First-principles data

amorphous In-Ga-Zn oxide (In:Ga:Zn = 1:2:1), Ga atom (neighbours O at 1.81, 1.83 and 1.86 Å; H at 1.61 Å; nearest metal Ga at 2.82 Å; 1.61 Å from the defect) at an O vacancy holding two H (charge 0; as two H on metals; the missing O was bonded to 2 Ga and 1 Zn; nearest metals Zn at 1.7 Å, Ga at 1.9 Å, Ga at 2.1 Å, Ga at 3.1 Å and Zn at 3.3 Å) by HSE06 on r²SCAN geometries (remark: such values missed their lab check; a learned potential made the glass) → ⁷¹Ga quadrupolar coupling constant C_Q -10.2 MHz, η (EFG) 0.26
amorphous In-Ga-Zn oxide (In:Ga:Zn = 1:4:1), Ga atom (bonded to 4 O; 3.96 Å from the defect) at interstitial H (charge -1; as a hydroxyl; nearest metals Ga at 2.3 Å, Ga at 2.5 Å, Ga at 2.5 Å, Ga at 2.9 Å and In at 3.3 Å) by LAK on r²SCAN geometries (remark: such values missed their lab check; a learned potential made the glass; metals trap two of the electrons, and in HSE06 such forms are almost never as stable as charge +1; includes a lasting rearrangement of the glass) → ⁷¹Ga quadrupolar coupling constant C_Q -12.6 MHz
In-Ga-Zn oxide (amorphous, 1:3:6 metal atomic ratio), Ga atom (bonded to 5 O; to 4 O without the defect; 3.81 Å from the defect) at an O vacancy with one H 2.9 Å away (charge -1; as H on metal; the missing O was bonded to 1 Ga and 3 Zn; the metals nearest to the vacant site are Zn at 1.7 Å, Ga at 1.7 Å, Zn at 1.7 Å, Zn at 2.6 Å and Zn at 2.9 Å) by r2SCAN meta-GGA (remark: such values missed their lab check; a learned potential made the glass; metals trap two of the electrons, and in HSE06 such forms are almost never as stable as charge +1) → ⁷¹Ga quadrupolar coupling constant C_Q 15.6 MHz, η (EFG) 0.41
amorphous Ga-Zn-O with Ga:Zn = 2:1, Ga atom (bonded to 4 O and 1 H; to 4 O without the defect; 2.04 Å from the defect) at interstitial H (charge -1; as H on metal; nearest metals Ga at 1.6 Å, Ga at 2.0 Å, Ga at 2.5 Å, Ga at 3.1 Å and Zn at 3.4 Å) by HSE06 on r²SCAN geometries (remark: such values missed their lab check; a learned potential made the glass; usually not the lowest form at this charge) → ⁷¹Ga quadrupolar coupling constant C_Q -17.0 MHz
In-Ga-Zn oxide (amorphous, 3:2:1 metal atomic ratio), Ga atom (bonded to 4 O at 1.83 to 1.89 Å), quenched, defect-free, sample ID 3 by LAK on r²SCAN geometries (remark: such values missed their lab check; a learned potential made the glass) → ⁷¹Ga quadrupolar coupling constant C_Q -16.9 MHz
amorphous In-Ga-Zn oxide (In:Ga:Zn = 2:3:1), Ga atom (bonded to 4 O; to 5 O without the defect; 2.10 Å from the defect) at an O vacancy (charge +2; the missing O was bonded to 2 In and 2 Ga; nearest metals Ga at 2.1 Å, In at 2.3 Å, Ga at 2.4 Å, In at 2.7 Å and Ga at 3.3 Å) by LAK on r²SCAN geometries (remark: such values missed their lab check; a learned potential made the glass; the sign means little, as η is near 1) → ⁷¹Ga quadrupolar coupling constant C_Q 17.3 MHz
amorphous In-Ga-Zn oxide (In:Ga:Zn = 2:1:1), Ga atom (bonded to 5 O; to 4 O without the defect; 3.97 Å from the defect) at interstitial H (charge -1; as a hydroxyl; nearest metals In at 2.4 Å, Ga at 2.5 Å, In at 2.8 Å, In at 2.8 Å and In at 3.2 Å) by LAK on r²SCAN geometries (remark: such values missed their lab check; a learned potential made the glass; it may ionize in a larger cell; metals trap two of the electrons, and in HSE06 such forms are almost never as stable as charge +1; includes a lasting rearrangement of the glass) → ⁷¹Ga quadrupolar coupling constant C_Q -13.5 MHz
amorphous In-Ga-O with In:Ga = 1:2, Ga atom (bonded to 4 O; 3.09 Å from the defect) at an O vacancy holding one H (charge -1; as H on metal; the missing O was bonded to 3 Ga; nearest metals Ga at 1.6 Å, In at 2.2 Å, Ga at 2.3 Å, Ga at 2.9 Å and Ga at 3.4 Å) by LAK on r²SCAN geometries (remark: such values missed their lab check; a learned potential made the glass; metals trap two of the electrons, and in HSE06 such forms are almost never as stable as charge +1) → ⁷¹Ga quadrupolar coupling constant C_Q 21.8 MHz
amorphous Ga2O3, Ga atom (neighbours O at 1.85, 1.87, 2.00 and 2.30 Å; H at 1.58 Å; nearest metal Ga at 3.00 Å; 1.58 Å from the defect) at an O vacancy holding two H (charge 0; as two H on metals; the missing O was bonded to 3 Ga; nearest metals Ga at 1.8 Å, Ga at 1.9 Å, Ga at 2.0 Å, Ga at 2.8 Å and Ga at 3.2 Å) by LAK on r²SCAN geometries (remark: such values missed their lab check; a learned potential made the glass) → ⁷¹Ga quadrupolar coupling constant C_Q 38.8 MHz, η (EFG) 0.50
amorphous In-Ga-Zn oxide (In:Ga:Zn = 1:3:2), Ga atom (bonded to 4 O at 1.81 to 1.88 Å) (the 2nd highest in coupling of 3 such), defect-free, quenched sample 6 by r²SCAN with semicore states (remark: such values missed their lab check; a learned potential made the glass) → ⁷¹Ga quadrupolar coupling constant C_Q 16.2 MHz
amorphous Ga-Zn-O with Ga:Zn = 1:2, Ga atom (bonded to 4 O; 3.30 Å from the defect) at interstitial H (charge -1; as a hydroxyl; nearest metals Ga at 2.5 Å, Zn at 2.6 Å, Ga at 2.7 Å, Zn at 2.7 Å and Zn at 2.7 Å) by r2SCAN meta-GGA (remark: such values missed their lab check; a learned potential made the glass; metals trap two of the electrons, and in HSE06 such forms are almost never as stable as charge +1) → ⁷¹Ga quadrupolar coupling constant C_Q 16.9 MHz, η (EFG) 0.61
amorphous Ga-Zn-O with Ga:Zn = 1:5, Ga atom (bonded to 4 O; 3.96 Å from the defect) at interstitial H (charge +1; as a hydroxyl; nearest metals Zn at 2.5 Å, Zn at 2.5 Å, Zn at 2.6 Å, Zn at 2.8 Å and Zn at 2.9 Å) by HSE06 on r²SCAN geometries (remark: such values missed their lab check; a learned potential made the glass; includes a lasting rearrangement of the glass) → ⁷¹Ga quadrupolar coupling constant C_Q 19.1 MHz
amorphous In-Ga oxide (In:Ga = 1:1), Ga atom (bonded to 4 O; 3.66 Å from the defect) at interstitial H (charge +1; as a hydroxyl; nearest metals Ga at 2.3 Å, Ga at 2.4 Å, Ga at 2.7 Å, Ga at 2.8 Å and In at 2.9 Å) by HSE06 on r²SCAN geometries (remark: such values missed their lab check; a learned potential made the glass; the sign means little, as η is near 1) → ⁷¹Ga quadrupolar coupling constant C_Q -17.2 MHz
amorphous Ga-Zn-O with Ga:Zn = 5:1, Ga atom (neighbours O at 1.88, 1.89, 1.93 and 1.98 Å; H at 1.68 Å; nearest metal Ga at 2.78 Å; 1.68 Å from the defect) at interstitial H (charge -1; as H on metal; nearest metals Ga at 1.7 Å, Ga at 1.8 Å, Ga at 2.8 Å, Ga at 3.0 Å and Ga at 3.6 Å) by LAK on r²SCAN geometries (remark: such values missed their lab check; a learned potential made the glass; usually not the lowest form at this charge; includes a lasting rearrangement of the glass) → ⁷¹Ga quadrupolar coupling constant C_Q 23.7 MHz, η (EFG) 0.10
a-InGaZnO₄ at a low density of 5.24 g/cm³, Ga atom (bonded to 4 O; 3.78 Å from the defect) at an O vacancy with one H 3.1 Å away (charge -1; as H on metal; the missing O was bonded to 1 In, 2 Ga and 1 Zn; the metals nearest to the vacant site are Zn at 1.6 Å, In at 2.0 Å, Ga at 2.3 Å, In at 3.2 Å and Ga at 3.4 Å) by HSE06 on r²SCAN geometries (remark: such values missed their lab check; a learned potential made the glass; it may ionize in a larger cell; metals trap two of the electrons, and in HSE06 such forms are almost never as stable as charge +1) → ⁷¹Ga quadrupolar coupling constant C_Q 14.2 MHz
amorphous In-Ga-O with In:Ga = 2:1, Ga atom (bonded to 5 O at 1.88 to 2.06 Å), quenched, defect-free, sample ID 8 by LAK on r²SCAN geometries (remark: such values missed their lab check; a learned potential made the glass) → ⁷¹Ga quadrupolar coupling constant C_Q -17.8 MHz
In-Ga-Zn oxide (amorphous, 3:1:2 metal atomic ratio), Ga atom (neighbours O at 1.86, 1.91, 1.98 and 2.13 Å; H at 1.66 Å; nearest metal Zn at 3.15 Å; 1.66 Å from the defect) at an O vacancy holding two H (charge 0; as two H on metals; the missing O was bonded to 2 In, 1 Ga and 1 Zn; nearest metals In at 2.0 Å, In at 2.2 Å, Ga at 2.3 Å, Zn at 2.8 Å and Ga at 3.3 Å) by r2SCAN meta-GGA (remark: such values missed their lab check; a learned potential made the glass; includes a lasting rearrangement of the glass) → ⁷¹Ga quadrupolar coupling constant C_Q 13.2 MHz, η (EFG) 0.56
amorphous In-Ga oxide (In:Ga = 1:5), Ga atom (bonded to 4 O; 3.47 Å from the defect) at an O vacancy (charge +2; the missing O was bonded to 3 Ga; nearest metals Ga at 1.9 Å, Ga at 1.9 Å, Ga at 2.0 Å, Ga at 3.5 Å and Ga at 3.6 Å) by LAK on r²SCAN geometries (remark: such values missed their lab check; a learned potential made the glass) → ⁷¹Ga quadrupolar coupling constant C_Q -13.6 MHz
amorphous Ga-Zn oxide (Ga:Zn = 1:1), Ga atom (bonded to 5 O; to 4 O without the defect; 3.88 Å from the defect) at interstitial H (charge -1; as H on metal; nearest metals Ga at 1.5 Å, Zn at 2.1 Å, Ga at 2.7 Å, Zn at 2.9 Å and Ga at 3.1 Å) by r2SCAN meta-GGA (remark: such values missed their lab check; a learned potential made the glass; usually not the lowest form at this charge; includes a lasting rearrangement of the glass) → ⁷¹Ga quadrupolar coupling constant C_Q -11.8 MHz, η (EFG) 0.60
In-Ga-Zn oxide (amorphous, 2:1:2 metal atomic ratio), Ga atom (bonded to 4 O and 1 H; to 4 O without the defect; 2.03 Å from the defect) at interstitial H (charge -1; as H on metal; nearest metals Zn at 1.7 Å, Ga at 2.0 Å, Zn at 2.0 Å, Ga at 3.1 Å and Zn at 3.2 Å) by LAK on r²SCAN geometries (remark: such values missed their lab check; a learned potential made the glass; usually not the lowest form at this charge) → ⁷¹Ga quadrupolar coupling constant C_Q -23.7 MHz